DFT results

SrAg15ZnGa8Al7Se32 (P-4, No. 81) by HSEsol -> E_f -0.68 eV per atom